DFT results

compound  space group  case  functional  ionization potential [eV]
Tl₂Ti₂AsPSe₁₀  Cm  2D form, 1-layer  HSE06  6.16